{"formula": "monoclinic Hg2P2Se6", "sg": "C2/c", "xc": "r2SCAN+rVV10", "electrons per atom (filled shells, Hg 5d)": 10, "band centre from the valence band top (filled shells, Hg 5d) [eV]": -6.47, "electrons per atom (filled shells, P 3p)": 3.0, "electrons per atom (filled shells, Se 4p)": 4.5, "band centre from the valence band top (filled shells, Se 4p) [eV]": -2.40}
{"formula": "HoTe2O5Cl", "sg": "P-1", "xc": "r2SCAN+rVV10", "electrons per atom (filled shells, Ho 5d)": 1.1, "band centre from the valence band top (filled shells, Ho 5d) [eV]": -3.59, "electrons per atom (filled shells, Te 5s)": 1.4, "band centre from the valence band top (filled shells, Te 5s) [eV]": -8.46, "electrons per atom (filled shells, Te 5p)": 1.9, "band centre from the valence band top (filled shells, Te 5p) [eV]": -4.58}
{"formula": "Na2InPuI6", "sg": "R3", "xc": "r2SCAN+U", "electrons per atom (filled shells, In 5s)": 1.9, "band centre from the valence band top (filled shells, In 5s) [eV]": -2.64, "electrons per atom (filled shells, In 5p)": 0.9, "electrons per atom (filled shells, Pu 6d)": 2.0, "electrons per atom (filled shells, Pu 5f)": 5.3, "band centre from the valence band top (filled shells, Pu 5f) [eV]": -1.31}
{"formula": "hexagonal Al3MnTi3Ge2", "sg": "P-62m", "xc": "DFT-r2SCAN", "electrons per atom (filled shells, Ti 3d)": 2.9, "band centre from the Fermi level (filled shells, Ti 3d) [eV]": -2.03, "electrons per atom (filled shells, Mn 3d)": 6.1, "band centre from the Fermi level (filled shells, Mn 3d) [eV]": -1.95, "electrons per atom (filled shells, Al 3p)": 2.3, "band centre from the Fermi level (filled shells, Al 3p) [eV]": -4.22}
{"formula": "monoclinic RuNi2Sc8", "sg": "C2/m", "xc": "DFT-r2SCAN", "electrons per atom (filled shells, Sc 3d)": 1.9, "band centre from the Fermi level (filled shells, Sc 3d) [eV]": -1.36, "electrons per atom (filled shells, Ni 3d)": 8.8, "band centre from the Fermi level (filled shells, Ni 3d) [eV]": -2.03, "electrons per atom (filled shells, Ru 4d)": 7.6, "band centre from the Fermi level (filled shells, Ru 4d) [eV]": -2.13}
{"formula": "tetragonal Pt3CrY2Ge4", "sg": "P-4m2", "xc": "DFT-r2SCAN", "electrons per atom (filled shells, Y 4d)": 2.0, "band centre from the Fermi level (filled shells, Y 4d) [eV]": -2.76, "electrons per atom (filled shells, Cr 3d)": 5.0, "band centre from the Fermi level (filled shells, Cr 3d) [eV]": -2.16, "electrons per atom (filled shells, Pt 5d)": 8.9, "band centre from the Fermi level (filled shells, Pt 5d) [eV]": -4.16}
{"formula": "TlPbCuBr4", "sg": "P21/m", "xc": "r2SCAN+rVV10", "electrons per atom (filled shells, Cu 3d)": 9.8, "band centre from the valence band top (filled shells, Cu 3d) [eV]": -0.73, "electrons per atom (filled shells, Br 4p)": 5.4, "band centre from the valence band top (filled shells, Br 4p) [eV]": -3.11}
{"formula": "orthorhombic SnCs2Sb", "sg": "Pmc21", "xc": "r2SCAN+rVV10", "electrons per atom (filled shells, Cs 5p)": 6.0, "band centre from the valence band top (filled shells, Cs 5p) [eV]": -10.48, "electrons per atom (filled shells, Sn 5s)": 1.7, "band centre from the valence band top (filled shells, Sn 5s) [eV]": -6.99, "electrons per atom (filled shells, Sn 5p)": 2.7, "band centre from the valence band top (filled shells, Sn 5p) [eV]": -2.57}
{"formula": "orthorhombic K2B2S5", "sg": "Pnma", "xc": "r2SCAN+rVV10", "electrons per atom (filled shells, K 3p)": 6.0, "band centre from the valence band top (filled shells, K 3p) [eV]": -12.76, "electrons per atom (filled shells, B 2p)": 2.3, "electrons per atom (filled shells, S 3p)": 4.5, "band centre from the valence band top (filled shells, S 3p) [eV]": -2.49}
{"formula": "GeP2S6", "sg": "R3", "xc": "r2SCAN+rVV10", "electrons per atom (filled shells, Ge 4s)": 1.3, "band centre from the valence band top (filled shells, Ge 4s) [eV]": -9.20, "electrons per atom (filled shells, Ge 4p)": 2.2, "electrons per atom (filled shells, P 3p)": 2.9, "electrons per atom (filled shells, S 3p)": 4.4, "band centre from the valence band top (filled shells, S 3p) [eV]": -2.52}
{"formula": "orthorhombic MnCaOS", "sg": "Cmc21", "xc": "DFT-r2SCAN", "electrons per atom (filled shells, Mn 3d)": 5.3, "band centre from the valence band top (filled shells, Mn 3d) [eV]": -1.95, "electrons per atom (filled shells, O 2p)": 5.3, "band centre from the valence band top (filled shells, O 2p) [eV]": -3.54, "electrons per atom (filled shells, S 3p)": 5.3, "band centre from the valence band top (filled shells, S 3p) [eV]": -2.74}
{"formula": "trigonal Zn2BaRb3F9", "sg": "P-3m1", "xc": "DFT-r2SCAN", "electrons per atom (filled shells, F 2p)": 5.8, "band centre from the valence band top (filled shells, F 2p) [eV]": -2.10}